DFT results

Compound, System, Method, Remark, Shortest Ru-Al bond distance [Å], Largest bonded Ru–Al distance [Å], d_min(Ru–Ru) [Å], Maximum Ru–Ru bond length [Å], Ru–Cl bond length to the adsorbate [Å], Ru–Mo bond length to the adsorbate [Å]
"bare, unpassivated (110) RuAl", "surface Ru atom (bonded to 6 Al and 4 Ru, and to Cl and Mo of the adsorbate; 0.3 Å above the adsorbate-free surface's top heavy atom) beside reacted MoO2Cl2 (split into Cl2MoO (on Al and Ru) and O (on Al and Ru)), at a coverage of 1.00/nm²", r2SCAN+rVV10, other products may be lower, 2.57, 2.81, 2.91, 3.17, 2.42, 2.75